Calculated properties

| crystal | space group | functional | result |
|---|---|---|---|
| orthorhombic Ca3Al2Si2 | No. 71 | HSE06 + spin-orbit coupling | thermoelectric power of the undoped crystal at 900 K with density-of-states scattering -4 μV/K |
| orthorhombic CrRuIr2 | No. 25 | r2SCAN + spin-orbit coupling | MCA constant 0.19 MJ/m³; MCA energy 0.066 meV per magnetic atom |